First-principles data

Q: What does HSE06-D3(BJ) on r²SCAN+rVV10 geometries give for a parallel bilayer of MoSi2N4 in AbBcBbA AbBcBbA stacking (at -2% biaxial strain, sites lettered from the bottom, anions in capitals) (remark: not checked against measurements; sensitive to the layer spacing, which this method didn't relax)?
A: The relative energy with respect to AbBcBbA BcCaCcB stacking is 80.70 meV per unit cell.

Q: What does r²SCAN+rVV10 give for an ordinary near-interfacial Ge-Ge bond in atomistic model 2 of GeO$_{2}$ on a Ge(001) substrate (0.0 Å into the Ge from interface 1, total charge 0, reaction: Ge-Ge + H2O → Ge-OH + H-Ge) (remark: one path at one site in one model; the bonds that change differ from those named; not checked against measurements)?
A: The initial-state energy relative to the isolated neutral site and gas-phase H$_{2}$O is -0.46 eV, the apparent activation energy relative to the separated neutral site and gas-phase H$_{2}$O is 1.27 eV and the energy change from the isolated neutral site and gaseous H$_{2}$O to the final state is 0.29 eV.